First-principles data

DFT (PBEsol) predicts that the (100) NbVN2 surface (Imm2, #44) (slab thickness = 7.1 Å) has a net magnetization of 0.2 μ_B/atom. GAM predicts that a neutral tellurium monovacancy (site 4 of 4) in ordered Hg0.25Zn0.75Te (Pm, #6) (32-atom cell, chemical potentials of the pure elements) (remark: doubtful: it includes the strain energy of another functional's geometry) has a defect formation energy of 0.5 eV. r2SCAN meta-GGA gives RbK2OCl (P4/mbm, #127) a V/N of 28 A^3/atom. HSE06 hybrid DFT gives Pd3Cd (Pm-3m) an electronic density of states near the Fermi level (within about 0.4 eV) of 0.603 states/eV per atom. DFT (PBEsol) gives Cl substituting for Te (site 5 of 5) in Sn4Ge2STe5 (P3m1) (1 in 20) an energy of substitution of -0.2 eV. HSE06 hybrid DFT gives Ta2Rh2GaAl (Amm2) a calculated band gap of 0.0 eV. HSE06 hybrid DFT gives a neutral silicon monovacancy (site 2 of 3) in Ca2TiPt3Si4 (P-4m2, #115) (40-atom supercell) an electronic density of states near the Fermi level (within about 0.4 eV) of 0.396 states/eV per atom. r2SCAN meta-GGA predicts that the (11-20) surface of Cr4GeC2As (P-6m2) (5.9 Å film) has a net magnetization of 0.8 μ_B/atom. r²SCAN+D3(BJ) gives a two-dimensional (2D) nanosheet of LaHCl2 (R3m, #160) (1-layer) an electron affinity (EA) of 3.2 eV. HISS gives a germanium substitutional on antimony in TiPd2Sb (P4/mmm, #123) (1 out of 8) an electronic density of states near the Fermi level (within about 0.4 eV) of 0.402 states/eV per atom. PBE0 gives KNaPdSe2 (Cmc21, #36) a calculated max. energy gap near E_F of 2.486 eV and a calculated occupied-unoccupied gap of 2.486 eV. HSE06 hybrid DFT predicts that a nickel substitutional on copper in stannite Cu2HgSnS4 (1 out of 8) (remark: doubtful: it includes the strain energy of another functional's geometry) has an energy of substitution of 0.1 eV. DFT (PBEsol) gives MnFe3 (I4/mmm, #139) (remark: doubtful) a longitudinal wave velocity of the polycrystalline aggregate of 7.075 km s⁻¹, a transverse acoustic velocity v_T in polycrystalline form of 4.268 km s⁻¹ and a Debye temperature Θ_D from the average sound velocity of 646.0 K. r2SCAN meta-GGA gives a silver substitutional on palladium in LaPd2F8 (C2/m, #12) (1 out of 6) a length of lattice vector a of 8.058 Å, a lattice constant b of 7.860 Å, a unit-cell edge length c of 5.719 Å, an average nearest-neighbor distance at the 4-coordinate dopant site of 2.172 Å and a lattice volume change on a per-atom basis of 0.857 %. DFT (PBEsol) gives a film with its surfaces parallel to the (010) planes of Sc2Ni2Zn (thickness t ≈ 8 Å (ordered-cell indices), Pt substitution at the outermost Ni sites) a work function Φ of 4.2 eV. TM gives ZrPt3Se5Te3 (P3m1) an electronic density of states near the Fermi level (within about 0.4 eV) of 0.339 states/eV per atom. DFT (PBEsol) gives the (010) MnFeGe surface (Pmmn, #59) (slab thickness = 3.8 Å) (remark: doubtful) an electronic density of states near the Fermi level (within about 0.2 eV) of 0.926 states/eV per atom and a spin polarization around the Fermi energy of -49.56 %. r2SCAN meta-GGA gives a neutral O vacancy (next to 1 Fe) in ScBiFe2O6 (Amm2) (30-atom cell) (remark: not the ground state) a calculated occupied-unoccupied gap of 0.150 eV. r²SCAN+rVV10 gives BaBi2O4 (R-3m, #166) (remark: doubtful: it includes the strain energy of another functional's geometry) a formation energy of -1.8 eV per atom. r2SCAN meta-GGA predicts that the (110) ZrWO4 surface (I41/amd, #141) (slab thickness = 7.0 Å) has a surface formation energy of 1.2 J/m2. PBEsol+DMFT predicts that a neutral antimony monovacancy in inverse Heusler Mn2CoSb (32-atom supercell) has a long-time d-shell moment in the paramagnet (maximum over sites) of 3.496 Bohr magnetons and a largest instantaneous d-shell magnetic moment of 3.639 Bohr magnetons. HSE06 hybrid DFT gives neutral antisite phosphorus on the nitrogen sublattice (site 2 of 2) in Al6N2P3As (Cm, #8) (36-atom cell, chemical potentials of the pure elements) (remark: doubtful: it includes the strain energy of another functional's geometry) a defect formation energy of 1.0 eV. HSE06 hybrid DFT predicts that a neutral oxygen interstitial in Pd5Si (Cmcm, #63) (36-atom supercell) has an electronic density of states near the Fermi level (within about 0.4 eV) of 0.455 states/eV per atom. MS0 predicts that a titanium substitutional on tungsten (next to 6 V and 2 W) in V3W5 (Im-3m, #229) (1 out of 20) has an electronic density of states near the Fermi level (within about 0.4 eV) of 0.755 states/eV per atom. HISS gives the (11-20) surface of ZnInAsSe (R3m) (4.2 Å film) a VBM depth below vacuum of 6.2 eV. OFR2 predicts that the (110) Ta3Ni2 surface (I4/mmm, #139) (slab thickness = 8.9 Å) has an electronic density of states near the Fermi level (within about 0.2 eV) of 1.108 states/eV per atom. r²SCAN+rVV10 predicts that Pd substituting for Ni (site 1 of 3) in Fe4PtNi3 (P4/mmm) (1 in 12) has an energy of substitution of 0.1 eV. r²SCAN+SOC predicts that a tungsten substitutional on zirconium in Zr2InN (P63/mmc, #194) (1 out of 16) (remark: doubtful: it includes the strain energy of another functional's geometry) has an energy of substitution of 3.2 eV. r2SCAN meta-GGA predicts that the (100) CrAl4 surface (I4/m, #87) (slab thickness = 9.7 Å) has a net magnetization of 0.6 μ_B/atom. r2SCAN meta-GGA gives a neutral iridium monovacancy in Ta4Mo3Ir (Pmmm, #47) (32-atom cell, chemical potentials of the pure elements) a defect formation energy of 3.6 eV. DFT (PBEsol) gives neutral antisite aluminum on the gallium sublattice (site 3 of 3) in InGa3Al3Sb7 (Imm2, #44) (28-atom cell, chemical potentials of the pure elements) a defect formation energy of 0.0 eV. WC gives the (11-20) LiCaSn surface (P-6m2, #187) (slab thickness = 9.7 Å) a VBM depth below vacuum of 3.0 eV.